Calculated properties

Al1 Cd1 Sb1 Te1 (space group R3m) / r2SCAN with spin-orbit coupling / linear coefficient of the conduction edge's spin splitting in r2SCAN 0.15 eV Å / share of Rashba's pattern in the conduction edge's spins in r2SCAN 100 % / share of the conduction edge's spins on one axis in r2SCAN 50 % / overall share of the conduction edge's spins on one axis in r2SCAN 50 % / valley splitting of the valence edge in r2SCAN 0.000 meV